Cu5Ge (C2/m, No. 12) by DFT-PBEsol -> lowest q = 0 optical phonon frequency ν_opt (minus sign if imaginary) 118.5 cm^-1
MoW2Ta3 (P3m1, No. 156) by PET-OMat-S (machine-learned potential) -> lowest q = 0 optical phonon frequency ν_opt (minus sign if imaginary) 121.8 cm^-1
CoBaS2O8 (R-3, No. 148), neutral barium vacancy defect, 48 atoms per supercell by r2SCAN+rVV10 -> total spin moment per cell 14 μB, largest atomic spin magnetic moment 2.929 μB
Si7C2Ge5 (C2), Ga substituting for Si (site 2 of 4), 14.3% Ga by DFT-HSE06 -> calculated occupied-unoccupied gap 0.000 eV
AlB2-type NbB2, substitutional indium impurity at the niobium site, 1/8 substitution by BLYP (remark: doubtful: it includes the strain energy of another functional's geometry) -> ΔE_sub 5.57 eV
HfMg2GeO6 (R3, No. 146) by SCAN -> mixing enthalpy with respect to R-3 MgGeO3 and R-3 MgHfO3 29.81 meV/atom
Fe4Co3 (R-3m), (10-11) surface, 10.1 Å film by r2SCAN+rVV10 -> density of states within about 0.2 eV of the Fermi energy 0.420 states/eV per atom, degree of spin polarisation around E_F -30.69 %, largest atomic spin magnetic moment 3.211 μB
Al2Mn2V3 (R-3m, No. 166), neutral vanadium vacancy defect (4-fold site), 28-site supercell, all Δμ = 0 relative to the elemental phases by DFT-r2SCAN (remark: doubtful: the cells may be in different spin or electronic states, so their differences needn't come from the stated change) -> formation enthalpy 1.28 eV
In4Ga4P3As5 (P3m1), Se substituting for P (next to 3 Ga and 1 In), 1 in 9 by SevenNet-l3i5 (machine-learned potential) -> ΔE_sub -0.60 eV
Pd2RhV2 (I4/mmm, No. 139) by DFT (LDA) -> density of states within about 0.2 eV of the Fermi energy 0.776 states/eV per atom
GeSeTe (Pmm2), sheet, 3 layers by HSE06+D3(BJ) (remark: doubtful) -> vacuum work function 4.64 eV
AgAlO2 (Pna21), (100) surface, 10.7 Å film by r2SCAN+D3(BJ)-ATM -> conduction band minimum below the vacuum level 4.52 eV